{"compound": "amorphous oxide of Ga and Zn in the atomic ratio 1:2", "system": "O atom (bonded to 1 Ga and 3 Zn; 3.77 Å from the defect) at interstitial H (charge +1; as a hydroxyl; nearest metals Zn at 2.5 Å, Ga at 2.5 Å, Zn at 2.6 Å, Zn at 2.9 Å and Zn at 3.1 Å)", "method": "r2SCAN meta-GGA", "remark": "not checked against measurements; a learned potential made the glass; without the cell's charged background, about 0.2 eV higher per unit of positive charge; with the core hole its sign may differ", "initial-state chemical shift of the O 1s binding energy from its mean in the defect-free film [eV]": 0.28, "initial-state chemical shift of the O 1s XPS binding energy from the same atom's defect-free value [eV]": 0.00}
{"compound": "amorphous oxide of Ga and Zn in the atomic ratio 1:1", "system": "O atom (bonded to 1 Ga and 2 Zn; 3.62 Å from the defect) at an O vacancy holding one H (charge +1; as H on metal; the missing O was bonded to 3 Ga; nearest metals Ga at 1.9 Å, Ga at 2.4 Å, Ga at 2.8 Å, Zn at 2.9 Å and Zn at 3.4 Å)", "method": "r2SCAN meta-GGA", "remark": "not checked against measurements; a learned potential made the glass; without the cell's charged background, about 0.2 eV higher per unit of positive charge; with the core hole its sign may differ", "initial-state chemical shift of the O 1s binding energy from its mean in the defect-free film [eV]": -0.07, "initial-state chemical shift of the O 1s XPS binding energy from the same atom's defect-free value [eV]": -0.01}
{"compound": "amorphous oxide of In and Ga in the atomic ratio 1:5", "system": "O atom (bonded to 1 In and 2 Ga; 3.12 Å from the defect) at interstitial H (charge -1; as H on metal; nearest metals Ga at 1.5 Å, Ga at 2.3 Å, Ga at 2.9 Å, Ga at 3.3 Å and In at 3.4 Å)", "method": "r2SCAN meta-GGA", "remark": "not checked against measurements; a learned potential made the glass; usually not the lowest form at this charge; without the cell's charged background, about 0.2 eV higher per unit of positive charge; with the core hole its sign may differ", "initial-state chemical shift of the O 1s binding energy from its mean in the defect-free film [eV]": -0.02, "initial-state chemical shift of the O 1s XPS binding energy from the same atom's defect-free value [eV]": 0.10}
{"compound": "non-crystalline InGaZnO₄ formed by cooling at 3 kelvin per picosecond", "system": "O atom (bonded to 2 In and 2 Ga; 3.13 Å from the defect) at an O vacancy holding one H (charge -1; as H on metal; the missing O was bonded to 1 In, 1 Ga and 1 Zn; nearest metals Zn at 1.7 Å, In at 2.0 Å, Ga at 2.6 Å, Ga at 3.4 Å and Ga at 3.6 Å)", "method": "r2SCAN meta-GGA", "remark": "not checked against measurements; a learned potential made the glass; metals trap two of the electrons, and in HSE06 such forms are almost never as stable as charge +1; without the cell's charged background, about 0.2 eV higher per unit of positive charge; with the core hole its sign may differ", "initial-state chemical shift of the O 1s binding energy from its mean in the defect-free film [eV]": 0.60, "initial-state chemical shift of the O 1s XPS binding energy from the same atom's defect-free value [eV]": -0.12}
{"compound": "amorphous oxide of In and Zn in the atomic ratio 1:5", "system": "O atom (bonded to 1 In and 3 Zn; 3.89 Å from the defect) at interstitial H (charge +1; as a hydroxyl; nearest metals Zn at 2.4 Å, Zn at 2.4 Å, Zn at 2.5 Å, Zn at 2.8 Å and Zn at 2.8 Å)", "method": "r2SCAN meta-GGA", "remark": "not checked against measurements; a learned potential made the glass; without the cell's charged background, about 0.2 eV higher per unit of positive charge; with the core hole its sign may differ", "initial-state chemical shift of the O 1s binding energy from its mean in the defect-free film [eV]": -0.12, "initial-state chemical shift of the O 1s XPS binding energy from the same atom's defect-free value [eV]": 0.53}
{"compound": "amorphous oxide of In and Zn in the atomic ratio 2:1", "system": "O atom (neighbours Zn at 2.13 Å (which has 4 O), In at 2.16 Å (6 O), In at 2.16 Å (5 O), In at 2.24 Å (6 O); 1.73 Å from the defect) at an O vacancy (charge +2; the missing O was bonded to 3 In and 1 Zn; nearest metals Zn at 2.0 Å, In at 2.4 Å, In at 2.5 Å, In at 2.6 Å and In at 3.3 Å)", "method": "r2SCAN meta-GGA", "remark": "not checked against measurements; a learned potential made the glass; without the cell's charged background, about 0.2 eV higher per unit of positive charge; with the core hole its sign may differ", "initial-state chemical shift of the O 1s binding energy from its mean in the defect-free film [eV]": 0.63, "initial-state chemical shift of the O 1s XPS binding energy from the same atom's defect-free value [eV]": 0.96}
{"compound": "amorphous oxide of In and Zn in the atomic ratio 1:2", "system": "O atom (bonded to 3 In; 3.75 Å from the defect) at interstitial H (charge -1; as a hydroxyl; nearest metals Zn at 2.4 Å, Zn at 2.5 Å, Zn at 2.5 Å, Zn at 2.5 Å and In at 3.1 Å)", "method": "r2SCAN meta-GGA", "remark": "not checked against measurements; a learned potential made the glass; it may ionize in a larger cell; metals trap two of the electrons, and in HSE06 such forms are almost never as stable as charge +1; includes a lasting rearrangement of the glass; without the cell's charged background, about 0.2 eV higher per unit of positive charge; with the core hole its sign may differ", "initial-state chemical shift of the O 1s binding energy from its mean in the defect-free film [eV]": -0.22, "initial-state chemical shift of the O 1s XPS binding energy from the same atom's defect-free value [eV]": 0.04}
{"compound": "amorphous In-Ga oxide (In:Ga = 3:1)", "system": "O atom (bonded to 4 In; 1.82 Å from the defect) at interstitial H (charge -1; as a hydroxyl; nearest metals In at 2.6 Å, In at 2.6 Å, In at 2.7 Å, In at 2.7 Å and In at 3.1 Å)", "method": "r2SCAN meta-GGA", "remark": "not checked against measurements; a learned potential made the glass; metals trap two of the electrons, and in HSE06 such forms are almost never as stable as charge +1; includes a lasting rearrangement of the glass; without the cell's charged background, about 0.2 eV higher per unit of positive charge; with the core hole its sign may differ", "initial-state chemical shift of the O 1s binding energy from its mean in the defect-free film [eV]": -0.31, "initial-state chemical shift of the O 1s XPS binding energy from the same atom's defect-free value [eV]": 0.08}
{"compound": "amorphous oxide of In and Ga in the atomic ratio 2:1", "system": "O atom (bonded to 3 In; 3.03 Å from the defect) at an O vacancy (charge 0; the missing O was bonded to 2 In and 1 Ga; nearest metals In at 1.9 Å, In at 2.1 Å, Ga at 2.2 Å, In at 3.6 Å and In at 3.6 Å)", "method": "r2SCAN meta-GGA", "remark": "not checked against measurements; a learned potential made the glass; it may ionize in a larger cell; with the core hole its sign may differ", "initial-state chemical shift of the O 1s binding energy from its mean in the defect-free film [eV]": -0.03, "initial-state chemical shift of the O 1s XPS binding energy from the same atom's defect-free value [eV]": 0.06}
{"compound": "amorphous oxide of In and Zn in the atomic ratio 5:1", "system": "O atom (bonded to 2 In and 1 Zn; 3.97 Å from the defect) at interstitial H (charge -1; as H on metal; nearest metals In at 1.8 Å, In at 1.9 Å, In at 2.1 Å, Zn at 3.1 Å and In at 3.4 Å)", "method": "r2SCAN meta-GGA", "remark": "not checked against measurements; a learned potential made the glass; the structure isn't a minimum in HSE06; usually not the lowest form at this charge; without the cell's charged background, about 0.2 eV higher per unit of positive charge; with the core hole its sign may differ", "initial-state chemical shift of the O 1s binding energy from its mean in the defect-free film [eV]": 0.17, "initial-state chemical shift of the O 1s XPS binding energy from the same atom's defect-free value [eV]": -0.22}
{"compound": "amorphous indium gallium zinc oxide with an atomic ratio of In:Ga:Zn = 3:1:2", "system": "O atom (bonded to 3 In and 1 Ga; to 2 In and 1 Ga without the defect; 2.28 Å from the defect) at interstitial H (charge -1; as H on metal; nearest metals Ga at 1.7 Å, In at 1.9 Å, In at 2.3 Å, Zn at 3.2 Å and Ga at 3.5 Å)", "method": "r2SCAN meta-GGA", "remark": "not checked against measurements; a learned potential made the glass; usually not the lowest form at this charge; without the cell's charged background, about 0.2 eV higher per unit of positive charge; with the core hole its sign may differ", "initial-state chemical shift of the O 1s binding energy from its mean in the defect-free film [eV]": -0.17, "initial-state chemical shift of the O 1s XPS binding energy from the same atom's defect-free value [eV]": -0.27}
{"compound": "amorphous indium gallium zinc oxide with an atomic ratio of In:Ga:Zn = 4:1:1", "system": "O atom (bonded to 3 In; 3.03 Å from the defect) at an O vacancy (charge +2; the missing O was bonded to 3 In and 1 Ga; nearest metals Ga at 2.3 Å, In at 2.6 Å, In at 2.6 Å, In at 2.6 Å and Zn at 2.7 Å)", "method": "r2SCAN meta-GGA", "remark": "not checked against measurements; a learned potential made the glass; without the cell's charged background, about 0.2 eV higher per unit of positive charge; with the core hole its sign may differ", "initial-state chemical shift of the O 1s binding energy from its mean in the defect-free film [eV]": -0.09, "initial-state chemical shift of the O 1s XPS binding energy from the same atom's defect-free value [eV]": 0.15}
{"compound": "amorphous indium gallium zinc oxide with an atomic ratio of In:Ga:Zn = 1:4:1", "system": "O atom (bonded to 1 In and 2 Ga; 3.02 Å from the defect) at an O vacancy (charge 0; the missing O was bonded to 1 In, 1 Ga and 1 Zn; nearest metals Ga at 1.5 Å, In at 1.8 Å, Zn at 2.5 Å, Ga at 3.3 Å and Ga at 3.5 Å)", "method": "r2SCAN meta-GGA", "remark": "not checked against measurements; a learned potential made the glass; with the core hole its sign may differ", "initial-state chemical shift of the O 1s binding energy from its mean in the defect-free film [eV]": -0.31, "initial-state chemical shift of the O 1s XPS binding energy from the same atom's defect-free value [eV]": -0.27}
{"compound": "amorphous indium gallium zinc oxide with an atomic ratio of In:Ga:Zn = 5:1:6", "system": "O atom (bonded to 1 Ga and 2 Zn; 2.93 Å from the defect) at interstitial H (charge -1; as a hydroxyl; nearest metals In at 2.7 Å, Zn at 2.7 Å, Ga at 2.8 Å, Zn at 2.8 Å and Zn at 3.3 Å)", "method": "r2SCAN meta-GGA", "remark": "not checked against measurements; a learned potential made the glass; it may ionize in a larger cell; metals trap two of the electrons, and in HSE06 such forms are almost never as stable as charge +1; without the cell's charged background, about 0.2 eV higher per unit of positive charge; with the core hole its sign may differ", "initial-state chemical shift of the O 1s binding energy from its mean in the defect-free film [eV]": -0.36, "initial-state chemical shift of the O 1s XPS binding energy from the same atom's defect-free value [eV]": -0.18}
{"compound": "amorphous indium gallium zinc oxide with an atomic ratio of In:Ga:Zn = 1:3:2", "system": "O atom (bonded to 1 In and 2 Ga; 3.26 Å from the defect) at an O vacancy holding one H (charge +1; as H on metal; the missing O was bonded to 3 Ga; nearest metals Ga at 1.8 Å, Ga at 1.8 Å, Ga at 3.3 Å, Ga at 3.4 Å and Ga at 3.4 Å)", "method": "r2SCAN meta-GGA", "remark": "not checked against measurements; a learned potential made the glass; without the cell's charged background, about 0.2 eV higher per unit of positive charge; with the core hole its sign may differ", "initial-state chemical shift of the O 1s binding energy from its mean in the defect-free film [eV]": -0.07, "initial-state chemical shift of the O 1s XPS binding energy from the same atom's defect-free value [eV]": -0.11}
{"compound": "amorphous oxide of Ga and Zn in the atomic ratio 2:1", "system": "O atom (bonded to 3 Ga; 3.03 Å from the defect) at an O vacancy holding one H (charge +1; as H on metal; the missing O was bonded to 2 Ga and 1 Zn; nearest metals Ga at 1.7 Å, Zn at 3.0 Å, Ga at 3.0 Å, Ga at 3.2 Å and Ga at 3.5 Å)", "method": "r2SCAN meta-GGA", "remark": "not checked against measurements; a learned potential made the glass; includes a lasting rearrangement of the glass; without the cell's charged background, about 0.2 eV higher per unit of positive charge; with the core hole its sign may differ", "initial-state chemical shift of the O 1s binding energy from its mean in the defect-free film [eV]": -0.14, "initial-state chemical shift of the O 1s XPS binding energy from the same atom's defect-free value [eV]": -0.12}
{"compound": "amorphous In-Ga-Zn oxide (In:Ga:Zn = 1:1:2)", "system": "O atom (bonded to 1 In, 1 Ga and 1 Zn; to 1 In, 1 Ga and 2 Zn without the defect; 3.36 Å from the defect) at interstitial H (charge -1; as H on metal; nearest metals Zn at 1.6 Å, Ga at 1.8 Å, Zn at 2.9 Å, Ga at 3.0 Å and Ga at 3.3 Å)", "method": "r2SCAN meta-GGA", "remark": "not checked against measurements; a learned potential made the glass; usually not the lowest form at this charge; includes a lasting rearrangement of the glass; without the cell's charged background, about 0.2 eV higher per unit of positive charge; with the core hole its sign may differ", "initial-state chemical shift of the O 1s binding energy from its mean in the defect-free film [eV]": -0.31, "initial-state chemical shift of the O 1s XPS binding energy from the same atom's defect-free value [eV]": -0.11}
{"compound": "amorphous indium gallium zinc oxide with an atomic ratio of In:Ga:Zn = 2:1:3", "system": "O atom (bonded to 1 In and 4 Zn; 3.89 Å from the defect) at an O vacancy (charge 0; the missing O was bonded to 2 In and 2 Zn; nearest metals Zn at 1.4 Å, In at 1.8 Å, Zn at 1.9 Å, In at 2.5 Å and In at 3.5 Å)", "method": "r2SCAN meta-GGA", "remark": "not checked against measurements; a learned potential made the glass; with the core hole its sign may differ", "initial-state chemical shift of the O 1s binding energy from its mean in the defect-free film [eV]": 0.69, "initial-state chemical shift of the O 1s XPS binding energy from the same atom's defect-free value [eV]": -0.08}
{"compound": "amorphous indium gallium zinc oxide with an atomic ratio of In:Ga:Zn = 3:2:1", "system": "O atom (bonded to 4 In; 3.83 Å from the defect) at interstitial H (charge -1; as a hydroxyl; nearest metals Ga at 2.3 Å, In at 2.3 Å, In at 2.6 Å, In at 2.9 Å and Ga at 2.9 Å)", "method": "r2SCAN meta-GGA", "remark": "not checked against measurements; a learned potential made the glass; it may ionize in a larger cell; metals trap two of the electrons, and in HSE06 such forms are almost never as stable as charge +1; without the cell's charged background, about 0.2 eV higher per unit of positive charge; with the core hole its sign may differ", "initial-state chemical shift of the O 1s binding energy from its mean in the defect-free film [eV]": -0.29, "initial-state chemical shift of the O 1s XPS binding energy from the same atom's defect-free value [eV]": -0.23}
{"compound": "amorphous In-Ga oxide (In:Ga = 1:2)", "system": "O atom (bonded to 1 In and 3 Ga; 2.74 Å from the defect) at an O vacancy holding one H (charge +1; as H on metal; the missing O was bonded to 2 In and 1 Ga; nearest metals Ga at 1.9 Å, In at 2.7 Å, Ga at 3.0 Å, Ga at 3.2 Å and In at 3.2 Å)", "method": "r2SCAN meta-GGA", "remark": "not checked against measurements; a learned potential made the glass; without the cell's charged background, about 0.2 eV higher per unit of positive charge; with the core hole its sign may differ", "initial-state chemical shift of the O 1s binding energy from its mean in the defect-free film [eV]": 0.60, "initial-state chemical shift of the O 1s XPS binding energy from the same atom's defect-free value [eV]": -0.11}
{"compound": "amorphous indium gallium zinc oxide with an atomic ratio of In:Ga:Zn = 2:1:2", "system": "O atom (bonded to 1 In, 1 Ga and 1 Zn; 3.73 Å from the defect) at an O vacancy holding one H (charge +1; as H on metal; the missing O was bonded to 1 Ga and 3 Zn; nearest metals Zn at 2.0 Å, Zn at 2.2 Å, Ga at 2.3 Å, Zn at 2.7 Å and Zn at 3.3 Å)", "method": "r2SCAN meta-GGA", "remark": "not checked against measurements; a learned potential made the glass; without the cell's charged background, about 0.2 eV higher per unit of positive charge; with the core hole its sign may differ", "initial-state chemical shift of the O 1s binding energy from its mean in the defect-free film [eV]": -0.27, "initial-state chemical shift of the O 1s XPS binding energy from the same atom's defect-free value [eV]": -0.01}
{"compound": "amorphous oxide of In and Zn in the atomic ratio 1:1", "system": "O atom (bonded to 3 In and 1 Zn; 3.81 Å from the defect) at interstitial H (charge -1; as H on metal; nearest metals In at 1.9 Å, In at 2.0 Å, In at 2.6 Å, In at 3.2 Å and In at 3.5 Å)", "method": "r2SCAN meta-GGA", "remark": "not checked against measurements; a learned potential made the glass; usually not the lowest form at this charge; without the cell's charged background, about 0.2 eV higher per unit of positive charge; with the core hole its sign may differ", "initial-state chemical shift of the O 1s binding energy from its mean in the defect-free film [eV]": 0.22, "initial-state chemical shift of the O 1s XPS binding energy from the same atom's defect-free value [eV]": -0.12}
{"compound": "amorphous oxide of Ga and Zn in the atomic ratio 5:1", "system": "O atom (bonded to 2 Ga and 1 Zn; 3.00 Å from the defect) at an O vacancy holding one H (charge -1; as H on metal; the missing O was bonded to 3 Ga; nearest metals Ga at 1.8 Å, Ga at 1.8 Å, Ga at 1.9 Å, Zn at 3.6 Å and Ga at 3.6 Å)", "method": "r2SCAN meta-GGA", "remark": "not checked against measurements; a learned potential made the glass; metals trap two of the electrons; without the cell's charged background, about 0.2 eV higher per unit of positive charge; with the core hole its sign may differ", "initial-state chemical shift of the O 1s binding energy from its mean in the defect-free film [eV]": -0.13, "initial-state chemical shift of the O 1s XPS binding energy from the same atom's defect-free value [eV]": -0.07}
{"compound": "amorphous In₂O₃", "system": "O atom (bonded to 4 In; 3.18 Å from the defect) at interstitial H (charge +1; as a hydroxyl; nearest metals In at 2.6 Å, In at 2.6 Å, In at 2.6 Å, In at 2.7 Å and In at 2.8 Å)", "method": "r2SCAN meta-GGA", "remark": "not checked against measurements; a learned potential made the glass; without the cell's charged background, about 0.2 eV higher per unit of positive charge; with the core hole its sign may differ", "initial-state chemical shift of the O 1s binding energy from its mean in the defect-free film [eV]": 0.08, "initial-state chemical shift of the O 1s XPS binding energy from the same atom's defect-free value [eV]": 0.07}